DFT results

Sr3Ga4O9 (space group P-1) | MPB, on r2SCAN with the gap of HSE06 | shortest anomalous-dispersion wavelength λ_min of a waveguide 689 nm
Ba5As3O (space group I4/mcm) | MPB, on r2SCAN with the gap of HSE06 | shortest anomalous-dispersion wavelength λ_min of a waveguide 1886 nm
orthorhombic perovskite CaZrO3 | MPB, on r2SCAN with the gap of HSE06 | shortest anomalous-dispersion wavelength λ_min of a waveguide 589 nm
half-Heusler TaRuSb | MPB, on r2SCAN with the gap of HSE06 (remark: the shortest wavelength that was tried) | shortest anomalous-dispersion wavelength λ_min of a waveguide 1057 nm
Al5Sb3Te3 (space group Pmm2) | MPB, on r2SCAN+rVV10 with the gap of HSE06 (remark: the shortest wavelength that was tried) | shortest anomalous-dispersion wavelength λ_min of a waveguide 920 nm
AlSiCN (space group P3m1) | MPB, on r2SCAN with the gap of HSE06 | shortest anomalous-dispersion wavelength λ_min of a waveguide 525 nm
PbTi2O6 (space group C2/m) | MPB, on r2SCAN with the gap of HSE06 | shortest anomalous-dispersion wavelength λ_min of a waveguide 771 nm
defect chalcopyrite HgIn2Te4 (space group I-4), gap: G0W0 | MPB, on r2SCAN+rVV10 with the gap of G0W0 from r2SCAN | shortest anomalous-dispersion wavelength λ_min of a waveguide 1056 nm
monoclinic HfO2 (space group P21/c), gap: G0W0 | MPB, on r2SCAN+U with the gap of G0W0 from r2SCAN | shortest anomalous-dispersion wavelength λ_min of a waveguide 482 nm
wurtzite GaSb | MPB, on r2SCAN with the gap of HSE06 (remark: the shortest wavelength that was tried) | shortest anomalous-dispersion wavelength λ_min of a waveguide 1939 nm
Bi2Mg4O9 (space group P-3c1) | MPB, on r2SCAN with the gap of HSE06 | shortest anomalous-dispersion wavelength λ_min of a waveguide 875 nm
Sr5Mo2N7 (space group P-1) | MPB, on r2SCAN+rVV10 with the gap of HSE06 | shortest anomalous-dispersion wavelength λ_min of a waveguide 824 nm
defect chalcopyrite ZnGa2Te4 | MPB, on r2SCAN+rVV10 with the gap of HSE06 | shortest anomalous-dispersion wavelength λ_min of a waveguide 820 nm
K2NaInSb2 (space group Cmce) | MPB, on r2SCAN+rVV10 with the gap of HSE06 | shortest anomalous-dispersion wavelength λ_min of a waveguide 1193 nm
CaPbTe2 (space group R-3m) | MPB, on r2SCAN+rVV10 with the gap of HSE06 | shortest anomalous-dispersion wavelength λ_min of a waveguide 767 nm
Bi(N3)3 (space group P-1) | MPB, on r2SCAN+rVV10 with the gap of HSE06 | shortest anomalous-dispersion wavelength λ_min of a waveguide 748 nm
Al4TiO8 (space group C2/m) | MPB, on r2SCAN with the gap of HSE06 | shortest anomalous-dispersion wavelength λ_min of a waveguide 712 nm
YSb3Se6 (space group P2_1/m) | MPB, on r2SCAN+rVV10 with the gap of HSE06 (remark: the shortest wavelength that was tried) | shortest anomalous-dispersion wavelength λ_min of a waveguide 1125 nm
weberite-type La3TaO7 (space group Cmcm) | MPB, on r2SCAN with the gap of HSE06 | shortest anomalous-dispersion wavelength λ_min of a waveguide 586 nm
YMoN3 (space group C2/c) | MPB, on r2SCAN with the gap of HSE06 | shortest anomalous-dispersion wavelength λ_min of a waveguide 699 nm
BaGe4O9 (space group P321) | MPB, on r2SCAN with the gap of HSE06 | shortest anomalous-dispersion wavelength λ_min of a waveguide 608 nm
InTaO3 (space group C2/m) | MPB, on r2SCAN with the gap of HSE06 | shortest anomalous-dispersion wavelength λ_min of a waveguide 922 nm
PbTi3O7 (space group P21/m) | MPB, on r2SCAN with the gap of HSE06 | shortest anomalous-dispersion wavelength λ_min of a waveguide 651 nm
Mg4Te3Se (space group P-4m2) | MPB, on r2SCAN+rVV10 with the gap of HSE06 | shortest anomalous-dispersion wavelength λ_min of a waveguide 793 nm
Sr2LaTa3O11 (space group Immm) | MPB, on r2SCAN with the gap of HSE06 | shortest anomalous-dispersion wavelength λ_min of a waveguide 621 nm
NaNbO2 (space group P6_3/mmc) | MPB, on r2SCAN with the gap of HSE06 | shortest anomalous-dispersion wavelength λ_min of a waveguide 789 nm
BaZrTeO6 (space group P-31c) | MPB, on r2SCAN with the gap of HSE06 | shortest anomalous-dispersion wavelength λ_min of a waveguide 636 nm
La3SbO7 (space group Cmcm) | MPB, on r2SCAN with the gap of HSE06 | shortest anomalous-dispersion wavelength λ_min of a waveguide 580 nm
Pb8Ti8O23 (space group Pmm2) | MPB, on r2SCAN with the gap of HSE06 | shortest anomalous-dispersion wavelength λ_min of a waveguide 1166 nm
TiSn2O6 (space group P42/mnm) | MPB, on r2SCAN with the gap of HSE06 | shortest anomalous-dispersion wavelength λ_min of a waveguide 623 nm
Sr3ZnTa2O9 (space group P-3m1) | MPB, on r2SCAN with the gap of HSE06 | shortest anomalous-dispersion wavelength λ_min of a waveguide 590 nm
zinc-blende BeSe (space group F-43m) | MPB, on r2SCAN with the gap of HSE06 | shortest anomalous-dispersion wavelength λ_min of a waveguide 569 nm